First-principles data

[DFT (PBE)] rhombohedral GeSe: Hill-averaged shear modulus GH = 25.22 GPa, VRH-averaged elastic modulus E = 61.49 GPa, elastic stiffness constant C11 = 98.29 GPa, elastic stiffness constant C12 = 23.95 GPa, elastic stiffness constant C13 = 21.67 GPa
[MACE-MPA-0 (machine-learned potential)] Sc₂InLaO₆ (space group #146): Hill-averaged shear modulus GH = 57.44 GPa, VRH-averaged elastic modulus E = 149.2 GPa, elastic stiffness constant C11 = 252.0 GPa, elastic stiffness constant C12 = 115.1 GPa, elastic stiffness constant C13 = 60.43 GPa, elastic stiffness constant C33 = 171.8 GPa
[PET-OMat-S (machine-learned potential)] SnSi₄Ge₅ (space group #8): Hill-averaged shear modulus GH = 44.62 GPa, VRH-averaged elastic modulus E = 108.8 GPa, VRH Poisson's ratio = 0.219, empirical-model Hv = 6.737 GPa, aggregate compressional wave velocity VP = 5.412 km s⁻¹, vt (polycrystal) = 3.245 km s⁻¹
[PET-MAD-S 1.6 (machine-learned potential)] Sb4GaVSe10 (space group Cm): Hill-averaged shear modulus GH = 11.29 GPa, VRH-averaged elastic modulus E = 27.46 GPa, VRH Poisson's ratio = 0.217, aggregate compressional wave velocity VP = 2.493 km s⁻¹, vt (polycrystal) = 1.499 km s⁻¹, Debye temperature ΘD from the average sound velocity = 160.9 K
[DFT (PBEsol)] WSe₃ (space group #2): Hill-averaged shear modulus GH = 31.74 GPa, VRH-averaged elastic modulus E = 81.30 GPa, VRH Poisson's ratio = 0.281, aggregate compressional wave velocity VP = 3.645 km s⁻¹, vt (polycrystal) = 2.012 km s⁻¹, Debye temperature ΘD from the average sound velocity = 237.2 K
[GFN1-xTB (tight binding)] In6ScBN8 (space group P-42m): Hill-averaged shear modulus GH = 35.39 GPa, VRH-averaged elastic modulus E = 94.75 GPa, elastic stiffness constant C11 = 136.8 GPa, elastic stiffness constant C12 = 76.23 GPa, elastic stiffness constant C13 = 79.07 GPa, elastic stiffness constant C33 = 139.7 GPa
[DFT (PBE)] monoclinic NiP₂ (space group #15): Hill-averaged shear modulus GH = 68.23 GPa, VRH-averaged elastic modulus E = 169.0 GPa, VRH Poisson's ratio = 0.238, aggregate compressional wave velocity VP = 6.670 km s⁻¹, vt (polycrystal) = 3.910 km s⁻¹
[PET-OMat-S (machine-learned potential)] HfPd5 (space group F-43m): Hill-averaged shear modulus GH = 57.01 GPa, VRH-averaged elastic modulus E = 153.3 GPa, elastic stiffness constant C11 = 229.7 GPa, elastic stiffness constant C12 = 131.0 GPa, elastic stiffness constant C44 = 62.78 GPa